Calculated properties

With LAK on r2SCAN geometries, we obtain for an O atom (neighbours In at 2.10 Å (which has 5 O), In at 2.11 Å (5 O), In at 2.14 Å (5 O); 1.68 Å from the defect) at an O vacancy (charge +2; the missing O was bonded to 3 In and 1 Zn; nearest metals In at 2.2 Å, In at 2.3 Å, Zn at 2.7 Å, In at 2.7 Å and In at 3.4 Å) in amorphous indium-zinc oxide (5:1 In:Zn) (remark: such values missed their lab check; a learned potential made the glass) a ¹⁷O NMR quadrupolar coupling parameter C_Q of 4.82 MHz and an asymmetry parameter η of the electric field gradient tensor of 0.28.

Calculations on SiGe (F-43m) at 6.25% Mg occupancy of the Ge site (1.5×10²¹ Mg atoms per cm³) (ordered-alloy model without spin-orbit coupling, periodic arrangement of neutral dopant atoms, undoped bulk r2SCAN cell dimensions) with r2SCAN meta-GGA (remark: the same calculation in HSE06 missed its lab check) yield a rigid-band optical mass of the undoped host at the same hole density of 0.390 m_0 and a bare plasma frequency ωp of the pristine host under rigid-band p-type doping to the same carrier density of 3.22 eV.